Simulation summary

crystal  space group  theory  calculated band gap E_g [eV]
CsAuTe  Pmma  rev-vdW-DF2  1.1